Fe2Co2BeAs2 (space group I4/m, #87) by r2SCAN -> rigidity modulus 54 GPa, modulus of elasticity 140 GPa
Pd5AgSn2 (space group Pbam, #55) by r2SCAN -> rigidity modulus 46 GPa, modulus of elasticity 124 GPa
LaPtSi (space group I41md, #109) by r2SCAN -> rigidity modulus 39 GPa, modulus of elasticity 105 GPa
AgTeO3 (space group P21/c, #14) by r2SCAN -> rigidity modulus 24 GPa, modulus of elasticity 63 GPa
Y2SnTe (space group R-3m, #166) by r2SCAN -> rigidity modulus 34 GPa, modulus of elasticity 84 GPa
CaCu2O4 (space group P4/mnc, #128) by r2SCAN -> rigidity modulus 23 GPa, modulus of elasticity 63 GPa
MgSiTe3 (space group P-1, #2) by r2SCAN+rVV10 -> rigidity modulus 12 GPa, modulus of elasticity 33 GPa
Rh3SnBi (space group Pnma, #62) by r2SCAN -> rigidity modulus 52 GPa, modulus of elasticity 139 GPa
Ti2InN (space group P63/mmc, #194) by r2SCAN -> rigidity modulus 95 GPa, modulus of elasticity 235 GPa
BaLa3Cu4O12 (space group Im-3, #204) by r2SCAN -> rigidity modulus 90 GPa, modulus of elasticity 228 GPa
c-ZrO2 by r2SCAN -> rigidity modulus 116 GPa, modulus of elasticity 302 GPa [experimental value: Young's modulus 210 GPa (cubic); ZrO2 (monoclinic, P21/c): shear modulus 97 GPa (polycrystal, extrapolated to zero porosity)]
MgZnWO5 (space group C2/c, #15) by r2SCAN -> rigidity modulus 22 GPa, modulus of elasticity 59 GPa
Zr2BeGe3Se (space group P4/nmm, #129) by r2SCAN -> rigidity modulus 80 GPa, modulus of elasticity 195 GPa
Bi2Se3 (space group Cmcm, #63) by r2SCAN+rVV10 -> rigidity modulus 19 GPa, modulus of elasticity 47 GPa [experimental value: Bi2Se3 (rhombohedral, R-3m): Young's modulus 58.6 GPa (298 K, 360 nm polycrystalline (001)-oriented film on sapphire, nanoindentation)]
Y4Rh3Pt9 (space group Pm-3m, #221) by r2SCAN -> rigidity modulus 79 GPa, modulus of elasticity 207 GPa
PbGaF7 (space group P21) by r2SCAN -> rigidity modulus 44 GPa, modulus of elasticity 93 GPa